First-principles data

At the an optimally tuned hybrid (PBE-based, with a spin-orbit correction) level, Bi2WO6 (C2/m, #12) shows a computed optimally tuned hybrid-functional separation between the lowest direct gap and the fundamental gap of 0.29 eV.